We ran r2SCAN on Pt5InGe in P4/mmm, no. 123 (+1.5% biaxial strain in the (001) plane) and found that its density of states N(E) averaged over approximately EF ± 0.2 eV is 0.496 states/eV per atom, its elastic strain energy is 6.182 meV atom⁻¹ and its mean biaxial stress (tension positive) is 3.825 GPa.
We ran PBEsol on TiVGe4 in F222, no. 22 and found that its density of states N(E) averaged over approximately EF ± 0.2 eV is 0.445 states/eV per atom.
We ran PBEsol on Mo2Ir3Co3 in Pm and found that its density of states N(E) averaged over approximately EF ± 0.2 eV is 0.818 states/eV per atom, its degree of spin polarisation around EF is 6.57 % and its largest on-site spin moment is 0.597 μ_B.
When Nb3S4Se2 in P3m1, no. 156 (on the lattice of Re3S4Se2) is calculated with r²SCAN+D3(BJ), the density of states N(E) averaged over approximately EF ± 0.2 eV is 0.853 states/eV per atom.
We ran MVS on ε-Ti2N and found that its density of states N(E) averaged over approximately EF ± 0.2 eV is 0.445 states/eV per atom.
When SrTaO2 in C2/m is calculated with HSE06, the density of states N(E) averaged over approximately EF ± 0.2 eV is 0.351 states/eV per atom and the average electron speed at the Fermi level is 5.380 10⁵ m/s.
We ran vdW-DF2 on cubic BaNbO3 (at 2 GPa) and found that its density of states N(E) averaged over approximately EF ± 0.2 eV is 0.289 states/eV per atom, its GH is 88.59 GPa, its Young's modulus (Voigt–Reuss–Hill average) is 225.1 GPa, its elastic tensor component C11 is 297.6 GPa, its elastic tensor component C12 is 96.36 GPa and its elastic tensor component C44 is 81.35 GPa.
When CoCu2Ni2 in I4mm, no. 107 is calculated with HSE12, the density of states N(E) averaged over approximately EF ± 0.2 eV is 0.291 states/eV per atom, the degree of spin polarisation around EF is -37.92 % and the largest on-site spin moment is 2.236 μ_B.
We ran r2SCAN on MnSi in P2_13, no. 198 (on the lattice of WSi) and found that its density of states N(E) averaged over approximately EF ± 0.2 eV is 0.516 states/eV per atom, its degree of spin polarisation around EF is -19.48 %, its GH is 49.77 GPa, its Young's modulus (Voigt–Reuss–Hill average) is 91.27 GPa, its elastic tensor component C11 is 100.5 GPa and its elastic tensor component C12 is -11.10 GPa.
We ran HSE06 on TiWMoCo in Imm2, no. 44 (+1% uniaxial strain along [010], other dimensions held) and found that its density of states N(E) averaged over approximately EF ± 0.2 eV is 0.567 states/eV per atom, its degree of spin polarisation around EF is 30.17 %, its largest on-site spin moment is 1.943 μ_B, its elastic strain energy is 1.624 meV atom⁻¹ and its tension-positive uniaxial stress is 3.626 GPa.
We ran HSE06 on TlGa2 in I4/mmm (remark: doubtful: it relaxed to a cell whose proportions differ from the given one's by over 8%) and found that its density of states N(E) averaged over approximately EF ± 0.2 eV is 0.434 states/eV per atom, its average electron speed at the Fermi level is 10.53 10⁵ m/s, its elastic tensor component C11 is 30.54 GPa, its elastic tensor component C12 is 45.80 GPa, its elastic tensor component C13 is 40.80 GPa and its elastic tensor component C33 is 39.18 GPa.
We ran LDA on YScSe in P4/nmm, no. 129 and found that its density of states N(E) averaged over approximately EF ± 0.2 eV is 0.857 states/eV per atom.
We ran PBEsol on TiRh4Zn2Ge in P4/mmm, no. 123 (-1% biaxial strain in the (001) plane) and found that its density of states N(E) averaged over approximately EF ± 0.2 eV is 0.270 states/eV per atom, its elastic strain energy is 1.965 meV atom⁻¹ and its mean biaxial stress (tension positive) is -2.037 GPa.
When BaAg2As2 in I4/mmm, no. 139 is calculated with TM, the density of states N(E) averaged over approximately EF ± 0.2 eV is 0.394 states/eV per atom.
When V3Mo2Cr4 in P-3m1, no. 164 (at 20 GPa) is calculated with LDA, the density of states N(E) averaged over approximately EF ± 0.2 eV is 0.558 states/eV per atom.
We ran LDA (VWN) on Fe3Si in Fm-3m, no. 225 (+1.2% uniaxial strain along [001]) and found that its density of states N(E) averaged over approximately EF ± 0.2 eV is 1.075 states/eV per atom, its average electron speed at the Fermi level is 1.732 10⁵ m/s, its degree of spin polarisation around EF is 29.11 % and its largest on-site spin moment is 2.407 μ_B. Experiment gives unstrained Fe3Si (Cu2MnAl type, Fm-3m) an ordered moment of 2.15 μB (for Fe, Fe II site).
When CaRuN3 in Cmcm, no. 63 (on the lattice of CaFeN3) is calculated with OFR2, the density of states N(E) averaged over approximately EF ± 0.2 eV is 0.453 states/eV per atom.
We ran OFR2 on Nb2WCo4Ag in Pmmm, no. 47 (-1.5% uniaxial strain along [100]) and found that its density of states N(E) averaged over approximately EF ± 0.2 eV is 0.910 states/eV per atom.
We ran LDA on BaCu2SnGe in I4mm and found that its density of states N(E) averaged over approximately EF ± 0.2 eV is 0.407 states/eV per atom.
When Sc4SnSbTe2 in P2/m, no. 10 (on the lattice of Sc4SnAsTe2) is calculated with r²SCAN+D3(BJ)-ATM+SOC, the density of states N(E) averaged over approximately EF ± 0.2 eV is 0.308 states/eV per atom.
When 1T-TiS2 is calculated with LDA (VWN), the density of states N(E) averaged over approximately EF ± 0.2 eV is 0.185 states/eV per atom and the average electron speed at the Fermi level is 2.845 10⁵ m/s.
When NbPd2CoSi4 in Pm is calculated with PBEsol, the density of states N(E) averaged over approximately EF ± 0.2 eV is 0.372 states/eV per atom.
We ran PBEsol+SOC on Pt2CoAl2 in I4/mmm and found that its density of states N(E) averaged over approximately EF ± 0.2 eV is 0.921 states/eV per atom, its largest on-site spin moment is 1.604 μ_B and its largest magnitude of the atomic orbital moment μL is 0.039 μ_B.
We ran PBEsol on InNi4Ga3 in R-3m and found that its density of states N(E) averaged over approximately EF ± 0.2 eV is 0.445 states/eV per atom.
We ran r2SCAN on FePd6Sb in P4/mmm, no. 123 (-1.5% biaxial strain in the (001) plane) and found that its density of states N(E) averaged over approximately EF ± 0.2 eV is 0.537 states/eV per atom, its degree of spin polarisation around EF is -46.81 % and its largest on-site spin moment is 3.581 μ_B.
We ran PBEsol on Ti3Co2Cu in P4/mmm, no. 123 and found that its density of states N(E) averaged over approximately EF ± 0.2 eV is 1.175 states/eV per atom.
We ran rSCAN on HfTaGe in P4/nmm and found that its density of states N(E) averaged over approximately EF ± 0.2 eV is 0.335 states/eV per atom.
We ran SG4 on Nb6NiAu in Pm-3, no. 200 and found that its density of states N(E) averaged over approximately EF ± 0.2 eV is 1.307 states/eV per atom, its GH is 82.97 GPa, its Young's modulus (Voigt–Reuss–Hill average) is 218.6 GPa, its elastic tensor component C11 is 375.8 GPa, its elastic tensor component C12 is 110.7 GPa and its elastic tensor component C44 is 60.07 GPa.
When CoPtGeSi in Pmc2_1, no. 26 (+1.8% shear strain between [001] and [100]) is calculated with PBEsol, the density of states N(E) averaged over approximately EF ± 0.2 eV is 0.244 states/eV per atom, the elastic strain energy is 1.578 meV atom⁻¹ and the shear stress component is 2.048 GPa.
When CaLaAg in I4mm (on the lattice of CaLaZn) is calculated with r2SCAN, the density of states N(E) averaged over approximately EF ± 0.2 eV is 1.219 states/eV per atom and the average electron speed at the Fermi level is 3.029 10⁵ m/s.
When RbKMoCl4Br2 in C2, no. 5 (+2.4% uniaxial strain along [001]) is calculated with PBEsol, the density of states N(E) averaged over approximately EF ± 0.2 eV is 0.588 states/eV per atom, the degree of spin polarisation around EF is 100 %, the largest on-site spin moment is 1.422 μ_B, the elastic strain energy is 0.782 meV atom⁻¹ and the tension-positive uniaxial stress is 0.337 GPa.
When ZnBi2 in P-3m1, no. 164 (+1.8% shear strain between [1-100] and [0001]) is calculated with optB88-vdW (remark: doubtful: the cells may differ in a second way, such as a distortion that only some of them made, so their differences needn't come from the stated change), the density of states N(E) averaged over approximately EF ± 0.2 eV is 0.461 states/eV per atom.